Calculated properties

compound & symmetry & functional & V/N [A^3/atom] \\
\hline
orthorhombic Sc$_{2}$MnMgLi$_{2}$O$_{6}$ & Fddd & r²SCAN+U & 10 \\
tetragonal SnIn$_{2}$LaBa$_{4}$O$_{10}$ & P4/mmm & r2SCAN meta-GGA & 17 \\
orthorhombic AgCs$_{2}$AsTe$_{4}$ & Fddd & r²SCAN+rVV10 & 39 \\
Ra2SnO4 & I4/mmm & HSE06 hybrid DFT & 17 \\
orthorhombic yttrium gallium oxide (Y$_{3}$GaO$_{6}$) & Cmc2$_{1}$ & r2SCAN meta-GGA & 13 \\
rhombohedral Bi$_{5}$Ni$_{4}$Y$_{6}$CsTe$_{2}$ & R$\bar{3}$m & r²SCAN+rVV10 & 27 \\
tetragonal Pt-Cu compound Pt$_{8}$Cu & I4/mmm & r2SCAN meta-GGA & 15 \\
trigonal copper aluminum oxide (CuAl$_{5}$O$_{9}$) & P$\bar{3}$ & HSE06 hybrid DFT & 9 \\